Simulation summary

When α-quartz SiO2(10-10) with 7.6 vicinal silanols per nm², after replacing 0.8 OH per nm² by Cl (lateral cell area of 1.31 nm²) is calculated with r2SCAN+rVV10 (remark: from a provisional projection), the mean ICOHP of the intact back bonds to O before the modification (surface Si bonded to 1 Cl of the added atoms) is -9.13 eV and the mean ICOHP of the intact back bonds to O after the modification (surface Si bonded to 1 Cl of the added atoms) is -9.07 eV. We ran r2SCAN+rVV10 on chlorine-modified α-Al2O3(1-102) (6.6 O/nm² of the bare surface replaced, each by 2 Cl) (lateral cell area of 1.22 nm²) (remark: a rebuilt layer, which a real surface needn't reach; from a provisional projection) and found that its mean ICOHP of the intact back bonds to O before the modification (surface Al bonded to 1 Cl of the added atoms) is -4.77 eV and its mean ICOHP of the intact back bonds to O after the modification (surface Al bonded to 1 Cl of the added atoms) is -4.85 eV.